| formula | space group | system | functional | remark | work function change relative to the clean surface [eV] |
|---|---|---|---|---|---|
| Al | Fm-3m | solute In on the (111) surface, unreconstructed, with the B step (close-packed, with a triangular microfacet), on the vicinal (332) surface with terraces 13.1 Å wide, one In per 8.5 Å of step, with In in place of a step-edge Al atom | PBEsol | converged only to about 0.04 eV | -0.08 |
| Mo | Im-3m | magnesium as a solute on the (110) face, (5 4 -1) vicinal slab, no reconstruction, steps ∥ [1-11], terraces 11.5 Å across, 1 step-bound Mg adatom/8.1 Å of step | PBEsol | converged only to about 0.04 eV | -0.33 |